Calculated properties

According to HSE06 on r2SCAN geometries, an O atom (neighbours In at 2.09 Å (which has 5 O), In at 2.20 Å (5 O), In at 2.23 Å (6 O), In at 2.30 Å (6 O); 2.4 Å from the defect) at an O vacancy (charge +1; the missing O was bonded to 2 In and 2 Ga; nearest metals Ga at 1.9 Å, In at 2.1 Å, Ga at 2.5 Å, In at 2.6 Å and Ga at 3.4 Å) in low-density a-InGaZnO₄ (ρ = 5.53 g/cm³) (remark: not checked against measurements; a learned potential made the glass; this form is never the stable one in HSE06) has an isotropic ¹⁷O hyperfine coupling of -63.9 MHz, a principal ¹⁷O hyperfine value (smallest in size) of -55.5 MHz, a principal ¹⁷O hyperfine value (middle in size) of -55.9 MHz and a principal ¹⁷O hyperfine value (largest in size) of -80.4 MHz.